DFT results

| compound | symmetry | method | result |
|---|---|---|---|
| Ca4YSe5 | I4/mmm | DFT (r2SCAN) | volume 25 Å³/atom |
| Mg₂In₂S₅ | P-3m1 | hybrid DFT (HSE06) | calculated least direct gap 2.16 eV |
| (310)-oriented Ti₃InN surface | Pm-3m | DFT (r2SCAN) | work function 3.7 eV |
| MnCo6Al5 | Cmmm | DFT (r2SCAN) | shear modulus 114 GPa; Young's modulus 282 GPa |
| CuTi₂O₂(PO₄)₂ | P2₁/c | r2SCAN+U | free path beyond which half of the heat is carried at 300 K by the Boltzmann equation in r2SCAN+U 12.9 nm; share of the heat-carrying phonons' scattering that is by four-phonon collisions at 300 K by the Boltzmann equation in r2SCAN+U 19.0 %; share of the lattice thermal conductivity in r2SCAN+U at 300 K that is left in grains of 50 nm 75.4 % |
| Y₅ZrN₆ | C2/m | DFT (r2SCAN) | calculated band gap 0.0 eV |
| η-Nb₃Fe₃N | - | DFT (r2SCAN) | largest atomic moment 2.74 μB; magnetisation 0.87 T; size of the spin polarisation at Fermi level 89 %; lead of parallel spins over the best other order 87 meV per magnetic atom |
| (110)-oriented Ga₂Se₂S surface | Imm2 | r2SCAN+rVV10 | surface energy 0.5 J/m2 |